First-principles data

Crystal & Space group & Theory & Result & measured \\
\hline
K3GdF6 & P21/c & DFT-r2SCAN & theoretical density 3.42 g/cm^3; ΔE vs. competing phases 33 meV/atom; cohesive energy of the solid 4.71 eV per atom & - \\
Ni2(BO3)(BrO3) & R3 & r²SCAN+U & theoretical density 4.91 g/cm^3; ΔE vs. competing phases 120 meV/atom & - \\
PO2 & R3 & r²SCAN+D4 & theoretical density 2.47 g/cm^3 & P2O4 (phase not stated): density 2.54 g/cm³ (molecular formula P4O8) \\
CaTl2As2 & R-3m & r²SCAN+rVV10 & theoretical density 7.11 g/cm^3; cohesive energy of the solid 3.10 eV per atom; N(E_F) 0.07 per eV per atom & - \\
NbWNi2B2 & P21/m & DFT-PBE & theoretical density 10.71 g/cm^3; ΔE vs. competing phases 9 meV/atom; cohesive energy of the solid 6.72 eV per atom; N(E_F) 0.53 per eV per atom & - \\
CuMn3Se4 & R3m & DFT-r2SCAN & theoretical density 5.70 g/cm^3; ΔE vs. competing phases 34 meV/atom; cohesive energy of the solid 3.69 eV per atom; N(E_F) 0.33 per eV per atom & - \\
rocksalt table salt & Fm-3m & DFT-r2SCAN & theoretical density 2.20 g/cm^3; cohesive energy of the solid 3.28 eV per atom & density 2.2 g/cm³ (rock salt, 290 K), cohesive energy 640 kJ/mol (enthalpy of atomization) \\
ReCoSi & Cmcm & DFT-r2SCAN & theoretical density 13.06 g/cm^3; ΔE vs. competing phases 42 meV/atom; cohesive energy of the solid 5.92 eV per atom; N(E_F) 0.62 per eV per atom & - \\
Mo9O21(PO4) & P1 & r²SCAN+U & theoretical density 4.72 g/cm^3; ΔE vs. competing phases 41 meV/atom & - \\
Os2Rh2Ir & R-3m & DFT-r2SCAN & theoretical density 18.51 g/cm^3; ΔE vs. competing phases 65 meV/atom; cohesive energy of the solid 6.80 eV per atom; N(E_F) 0.88 per eV per atom & - \\
Ag2HfSe3 & C2/m & r²SCAN+rVV10 & theoretical density 7.94 g/cm^3; ΔE vs. competing phases 87 meV/atom; cohesive energy of the solid 4.27 eV per atom & - \\
AgMn(SO4)2 & P-1 & r²SCAN+U & theoretical density 3.89 g/cm^3 & - \\